First-principles data

Q: What does r2SCAN+rVV10 give for a surface Rh atom (bonded to 9 Rh, and to 2 C of the adsorbate; 0.2 Å above the adsorbate-free surface's top heavy atom; one of 2 alike) beside intact adsorbed MgCp2 on clean Rh(111) (1.01 nm⁻² coverage) (remark: partly dissociated, with a bond stretched by over 18%; at best metastable, as a reacted form is lower)?
A: The shortest bond length Rh-Rh is 2.65 Å, the longest bond length Rh-Rh is 2.78 Å, the shortest bond length Rh-C (to the adsorbate) is 2.24 Å and the longest bond length Rh-C (to the adsorbate) is 2.51 Å.